DFT results

ordered Al0.75Ga0.25Te, 2D sheet
functional: LDA
remark: doubtful: it includes the strain energy of another functional's geometry
energy of mixing from AlTe and GaTe as such sheets: -9.036 meV/atom